Calculations on a neutral In-site vacancy (site 6 of 7) in As2In7P4Sb (space group Cm) (42-atom supercell, elemental reference states) with SCAN+rVV10 (remark: doubtful: it includes the strain energy of another functional's geometry) yield a formation energy of 4.33 eV.
With PBEsol+DMFT, we obtain for FeIn5Y (space group P4/mmm) a largest lasting moment of a d shell in the paramagnet of 1.348 μB and a largest instantaneous moment of a d shell of 2.111 μB.